Computed values

DFT-r2SCAN run on trigonal ordered Cs1.5Na0.5OsO4 (space group P-3m1) finished: hole mass (in the ab plane) = 16 m_e, hole mass (along c) = 21 m_e